1. LaCuNiGe₂ (lanthanum copper nickel germanide) (No. 119): DFT (r2SCAN) out-of-plane (c-axis) ρλ product 9.713 10⁻¹⁶ Ω m²
2. Hf2 S2 Se4 Sn1 (No. 156): MACE-MPA-0+D3(BJ) (machine-learned potential) V/N 23.7 Å³/atom
3. InAl3P3As (P3m1), on the lattice of InGa3P3As: hybrid DFT (HSE06) lowest zone-centre optic mode frequency (negative when imaginary) 58.93 cm-1
4. KAg₃HfSe₄ (potassium silver hafnium selenide) (No. 215): DD-r²SCANH calculated E_gap 2.77 eV